{"compound": "hexagonal SiGe", "space_group": "P63/mmc", "method": "PBE+D2", "remark": "doubtful: it includes the strain energy of another functional's geometry", "relative total energy (Pm phase taken as zero) [meV/atom]": 281.1}
{"compound": "3C-GeC", "method": "r²SCAN", "relative total energy (Pm phase taken as zero) [meV/atom]": -459.3}
{"compound": "rhombohedral Cd4SeTe3", "space_group": "R3m", "method": "LDA", "remark": "doubtful: it includes the strain energy of another functional's geometry", "relative total energy (Pm phase taken as zero) [meV/atom]": -0.32}
{"compound": "rhombohedral HgZnTe2", "space_group": "R3m", "method": "PET-OMat-S (machine-learned potential)", "relative total energy (Pm phase taken as zero) [meV/atom]": -166.2}
{"compound": "tetragonal CdZnS2", "space_group": "P-4m2", "method": "SevenNet-0 (machine-learned potential)", "relative total energy (Pm phase taken as zero) [meV/atom]": -9.63}
{"compound": "trigonal GaAlN2", "space_group": "P3m1", "method": "GGA-PBE", "relative total energy (Pm phase taken as zero) [meV/atom]": 3.49}
{"compound": "hexagonal MgCuO2", "space_group": "P-6m2", "method": "PBE+U", "remark": "doubtful: it includes the strain energy of another functional's geometry", "relative total energy (Pm phase taken as zero) [meV/atom]": -48.65}
{"compound": "2H-SiC", "space_group": "P63mc", "method": "SCAN", "remark": "doubtful: it includes the strain energy of another functional's geometry", "relative total energy (Pm phase taken as zero) [meV/atom]": -993.7}